DFT results

crystal & case & functional & remark & result \\
\hline
cubic ceria & Ti substitutional on Ce (TiCe) & r2SCAN with HSE06 band edges & a further charge may be stable; this method missed its lab check & maximum stable charge state 3 e \\
OH-terminated α-cristobalite SiO2(101) with 4.9 single Si-OH groups per nm² & band of the Si-O stretch of O bonded to Mo and Si (mixed with the Mo-O stretch of O bonded to Mo and Si; one mode per cell) at the reacting site after the step O-MoCl4* + BEt3 → O-MoEtCl3* + BEt2Cl (earlier: MoCl5 binds at O-H and loses Cl as HCl), 1.6 nm² per periodic cell & rev-vdW-DF2 & such values missed their lab check in r2SCAN+rVV10; the product may have lower forms & harmonic wavenumber 969 cm⁻¹ \\